Simulation summary

When Ag15InSn4 (space group P4/mmm) is calculated with r2SCAN, the interband ε2 (3 eV) is 8.4 and the interband ε2 (5 eV) is 4.3.